Simulation summary

We ran HISS on Si_N near the interface of the Si₃N₄-capped polar faces of GaN (3.9 Å into the GaN from interface 1, the Ga face, (0001), of GaN against Si3N4) (remark: one site in one model; a metastable level in HSE06; the same calculation in HSE06 missed its lab check) and found that its defect transition level (0/-1) above E_V of GaN is 2.26 eV.

We ran HISS on near-interface V_Ga, fully strained (pseudomorphic) Al₀.₅Ga₀.₅N on GaN(0001) (1.0 Å into the Al0.5Ga0.5N from interface 2, the N face, (000-1), of GaN against Al0.5Ga0.5N, at a site bonded to 4 N) (remark: one site in one model; a metastable level in HSE06; the defect moves or rebonds away from this site; the same calculation in HSE06 missed its lab check) and found that its defect transition level (+3/+2) above E_V of GaN is 1.25 eV.

When V_N near the interfaces of SiO₂ on polar-terminated GaN (0.7 Å into the GaN from interface 2, the N face, (000-1), of GaN against SiO2, at a site bonded to 3 Ga + 1 Si) is calculated with HISS (remark: one site in one model; a metastable level in HSE06; the defect moves or rebonds away from this site; the same calculation in HSE06 missed its lab check), the defect transition level (+2/+1) above E_V of GaN is 0.51 eV.

We ran TASK on interstitial H near the Al₂SiO₅/GaN(0001) interface (5.0 Å into the amorphous Al2SiO5 from interface 1, the Ga face, (0001), of GaN against Al2SiO5, bonded to 1 O at charge +1, bonded to 1 Si at charge -1) (remark: one site in one model; the same calculation in HSE06 missed its lab check) and found that its defect transition level (+1/-1) above E_V of GaN is 2.74 eV.

When Mg on Ga's site near the interface of Al2O3 on GaN(0001) (3.5 Å into the GaN from interface 1, the Ga face, (0001), of GaN against Al2O3) is calculated with HSE06 (remark: one site in one model; a metastable level; this method missed its lab check), the defect transition level (0/-1) above E_V of GaN is 0.32 eV.

We ran HSE06 on Si on Ga's site with added H near the interface of pseudomorphic Al0.25Ga0.75N on GaN(0001) (3.6 Å into the GaN from interface 1, the Ga face, (0001), of GaN against Al0.25Ga0.75N) (remark: one site in one model; the passivant doesn't stay bonded at the defect; this method missed its lab check) and found that its defect transition level (+2/0) above E_V of GaN is 2.38 eV.

We ran HISS on interstitial H near the HfO₂/GaN(0001) interface (0.1 Å into the GaN from interface 2, the N face, (000-1), of GaN against HfO2, bonded to 1 N at charge +1, bonded to 3 Hf at charge -1) (remark: one site in one model; one charge is only metastable; the H stays a proton, with its electrons on the stack's own atoms; the same calculation in HSE06 missed its lab check) and found that its defect transition level (+1/0) above E_V of GaN is 4.34 eV.